Simulation summary

* quartz (SiO2) (space group P3221), oxygen divacancy (V_O–V_O), energetically preferred configuration in each charge state: HSE06 (remark: the supercell may bias an open shell's anisotropy; its two charges lie on unlike sites or axes; not checked against measurements) CTL (0/-1) referenced to the valence band edge, cell volume changed hydrostatically by -1.5% 7.267 eV, CTL (0/-1) referenced to the valence band edge, cell volume changed hydrostatically by +1.5% 7.166 eV, (0/-1) charge transition level above the VBM at -2% biaxial strain in the (001) plane 7.272 eV, (0/-1) charge transition level above the VBM at +2% biaxial strain in the (001) plane 7.091 eV, thermodynamic transition level (0/-1) relative to the valence band maximum, uniaxial stress along [100] giving -1% strain, energetically preferred orientation 7.256 eV, thermodynamic transition level (0/-1) relative to the valence band maximum, uniaxial stress along [100] giving +1% strain, energetically preferred orientation 7.227 eV
* cubic TaN (space group Fm-3m), (100) slab, 15.4 Å slab, cut between atomic planes 2.20 Å apart, with Ta and N outermost on both sides, reconstructed in a cell of 4.40 × 4.40 Å, for the Ta atom 0.36 Å below the outermost atom: r2SCAN (remark: in r2SCAN the structure is unstable, or nearly so, even before it's strained; may depend on the slab's thickness; r2SCAN probably overstates the clean faces' magnetism) partial charge from Bader analysis 1.86 e, minimum Ta-N distance 2.08 Å
* bare W(110), reaction Ru(tmm)(CO)3 → C7H5O3Ru* + H* (by C-H scission; Ru(tmm)(CO)3 = tricarbonyl(trimethylenemethane)ruthenium) at a full inhibitor layer of aniline (bound by aniline → C6H6N* + ½ H2; 2.0 per nm²), 1.48 nm² cell: rev-vdW-DF2//r2SCAN+rVV10 (remark: not checked against measurements) transition-state level, with the zero of energy at the separated reactants -0.93 eV, activation energy from the adsorbed state 3.56 eV, ΔETS = ETS(with inhibitor) − ETS(without inhibitor), best site on each surface 4.07 eV
* β-Ga2O3, missing O atom (V_O), oxygen site having 3 gallium neighbours, mean distance 1.91 Å, excess of spin-up over spin-down worth 0 μB at charge +2 and 1 μB at charge +1, charge +2 relaxed to a metastable form: HISS (remark: one charge is never the lowest (negative U); one vibration describes it poorly; the host also self-traps holes; such values missed their lab check) FWHM at 0 K of the luminescence from hole capture by a centre of charge +1 0.52 eV
* PtSi(011) slab with one Ru atom substituted at the Pt site 4.0 Å below its Si-terminated surface, unit cell with b < a < c: r2SCAN+rVV10 on rescaled rev-vdW-DF2 geometries (remark: the same calculation in rev-vdW-DF2 missed its lab check on pure metals) formation energy of substitutional Ru on the Pt site (referenced to the elemental solids) -0.23 eV
* bare Mo(110) surface, ordered monolayer of the thiol C12H10S (R-SH → RS* + ½ H2, R = biphenyl-4-yl), 3.58 × 10¹⁴ molecules/cm², 1 per cell: rev-vdW-DF2 (remark: this kind of calculation missed its lab check) SAM thickness (uncoated surface's top atom to molecules' top atom, H atoms excluded) 8.3 Å
* InP:Be (F-43m, [Be] = 1.2×10²¹ cm⁻³, 6.25% of the In sublattice), periodic dopant array, charge state q = 0, cell fixed to the undoped r2SCAN+rVV10 lattice, no SOC: TASK on r2SCAN geometries (remark: not checked against measurements) E_VBM − EF of the pure host at equal hole concentration with a homogeneous compensating background charge 0.283 eV
* reaction Mo(PF3)6(g) + Si2Cl6(g) + 3 H2(g) → MoSi2(s) + 6 PF3(g) + 6 HCl(g): r2SCAN+rVV10//rev-vdW-DF2 (remark: this method missed its lab check, putting depositions too far uphill) reaction energy (electronic) 7.45 eV, reaction Gibbs energy at 200 °C with all gaseous species at partial pressures of 1 bar 1.64 eV, reaction Gibbs energy at 300 °C with all gaseous species at partial pressures of 1 bar 0.53 eV, reaction Gibbs energy at 400 °C with all gaseous species at partial pressures of 1 bar -0.56 eV
* AlH2(acac) adsorbed on Ir(111), acac: acetylacetonate: optB88-vdW//rev-vdW-DF2 (remark: the same calculation in rev-vdW-DF2 missed its lab check on binding energies; a bond is so stretched that an adsorbate may be little more than its pieces) harmonic Gibbs free energy of adsorption at 10 Pa and 200 °C -2.31 eV, harmonic Gibbs free energy of adsorption at 10 Pa and 300 °C -2.03 eV, harmonic Gibbs free energy of adsorption at 10 Pa and 400 °C -1.76 eV
* gas-phase dissociative electron attachment e⁻ + SiMe3(vinyl) → SiMe3⁻ + C2H3: PBE0-D3(BJ)//ωB97X-D3(BJ) (remark: not checked against measurements) thermochemical onset at 0 K 3.40 eV
* β-Si3N4 (space group P63/m), interstitial K: HSE06 (remark: this charge state isn't settled) minimum K–N interatomic distance in charge state -1 2.49 Å
* gas-phase dissociative electron attachment e⁻ + CrMe2 → CrMe + CH3⁻: ωB97M-V//ωB97X-D3(BJ) (remark: not checked against measurements) thermochemical onset at 0 K 2.01 eV
* the gas-phase dissociative ionization e⁻ + CuH(hfac) → Cu(hfac)⁺ + H + 2 e⁻, hfac: hexafluoroacetylacetonato: r2SCAN-D4//ωB97X-D3(BJ) (remark: not checked against measurements) thermochemical onset at 0 K 10.49 eV
* C bulk diffusion in Nb (bcc): PBEsol (remark: the same calculation in r2SCAN missed its lab check) migration barrier of the interstitial C 1.44 eV
* silicon dangling bond back-bonded to one silicon and two germanium atoms near the interface of HfO2/SiO2 on Si0.75Ge0.25(001) biaxially strained to match silicon, 0.6 Å into the Si0.75Ge0.25 from interface 4, the lower (001) face of Si0.75Ge0.25 against SiO2, total charge 0, reaction: Si• + HCl → Si-Cl + H: RPBE (remark: one path at one site in one model; the released atom ends up bonded, not free; not checked against measurements) reaction energy -0.40 eV
* amorphous HfO2 between TiN(001) electrodes with 5.2 more O per nm², added Al atom (bonded to 3 O at 1.74 to 1.90 Å, 1 N at 2.25 Å and 1 Ti at 3.22 Å; 0.7 Å outside the electrode's outer plane) at Al on N's site (0.7 Å outside the electrode's outer plane) in a stack: r2SCAN ΔSCF (remark: atoms' shifts narrowly missed their lab check; one small model of the interface; the stack has a lower, rebuilt form; includes a wider rearrangement of the stack; atoms move off their sites; the oxide's binding energies are probably too high) Al 2p CEBE (zero at EF, scale calibrated to one measured line) 73.90 eV
* Pca2_1 ZrO2 (011) slab in vacuum (8 cation layers), polar axis: c, cell area: 38 Å², positive face: N replaces O, negative face: H⁺ added, 1 of each per cell: HSE06 on r2SCAN+rVV10 geometries (remark: not checked against measurements) surface energy σ (mean of both faces, relative to the crystal and free NH3 and H2O at 0 K) 1.7 J m-2, formation energy relative to bulk monoclinic P21/c and gas-phase NH3 and H2O at 0 K 557.1 meV per cation, energy of the parent bulk crystal relative to the bulk monoclinic (P21/c) phase 62.7 meV per cation
* third transition state in the aqueous cleavage of the Si-N bond of Si(CH3)(NH2)2-NHSiH3 (a cluster model of SiCN) by acid hydrolysis with H3O⁺, 3 further explicit waters, etchant at 1 mol/L, associative path; at this point: H transfer: ωB97M-V/SMD//B3LYP-D4 WBI of the Si–N bond to the leaving group 0.64, intrinsic atomic orbital (IAO) charge on the Si center 1.66 e, net atomic charge of the leaving N from IAO population analysis -1.07 e
* alpha-Al2O3, Se-on-O substitution (Se_O), μ_tot(q = +2) = 0 μB, μ_tot(q = +1) = 1 μB: r2SCAN + one-dimensional multiphonon theory with HSE06 coupling (remark: one charge is never the lowest (negative U); a lower electronic state was found; one vibration describes it poorly; such values missed their lab check badly, and real capture can be far faster) hole capture cross section by direct multiphonon emission at 300 K for the defect in charge state +1 3.7e-18 cm²
* N-terminated rock-salt TaN(111) / hcp Ru(0001) junction, bottom-to-top order, 3:4 surface-cell match, maximum strain 0.2%, 30° twist between close-packed rows of successive crystals: r2SCAN (remark: an idealized interface) interlayer spacing (between the lower TaN and the upper Ru) 1.98 Å, minimum N-Ru distance between the bottom TaN layer and the top Ru layer 2.12 Å, minimum Ta-Ru distance between the bottom TaN layer and the top Ru layer 2.76 Å
* hexagonal Ru (space group P63/mmc), slip by 1/3[-1-123] on (11-22): r2SCAN (remark: not checked against measurements) unstable SFE with out-of-plane relaxation only 2467 mJ/m², position of the unstable stacking fault as a fraction of the slip vector (normal relaxation only) 0.69, theoretical shear strength from the maximum slope of the γ-surface slip path, with relaxation only perpendicular to the slip plane 26.93 GPa
* gaseous AlEtCl, name: chloro(ethyl)aluminium: B2GP-PLYP-D3(BJ)//ωB97X-D3(BJ) (remark: not checked against measurements) vertical IP 7.60 eV, electron affinity at the fixed neutral geometry 1.04 eV, electron affinity E(optimized neutral) − E(optimized anion) 1.46 eV, first VDE of the corresponding monoanion 1.79 eV
* H2* + Cl* → HCl* + H* on NiSi (111), mixed Ni–Si terminated surface: harmonic transition-state theory on rev-vdW-DF2 (remark: this method missed its lab check on barriers) lg(kf/s⁻¹) at 200 °C, site-normalised, unit coverages -3.5, lg(kf/s⁻¹) at 300 °C, site-normalised, unit coverages -1.4, lg(kf/s⁻¹) at 400 °C, site-normalised, unit coverages 0.1, common logarithm of the rate constant of the back reaction in s⁻¹ per site, at 300 °C and unit coverages 7.8
* wurtzite BeO (space group P63mc), vacancy of Be next to a vacancy of O, charge 0, atom: Be with 4 O at 1.56 to 1.70 Å, 2.6 Å from the defect: PBEsol ΔSCF on r2SCAN geometries (remark: such values missed their lab check, which had only other elements) Be 1s core-level shift relative to the perfect crystal -0.68 eV